Calculated properties

crystal; symmetry; functional; mean electron effective mass [electron masses]
magnesium thiogallate; P-42m, #111; PBEsol+D3; 0.24
NaTlS; P4/nmm, #129; DFT (LDA); 0.23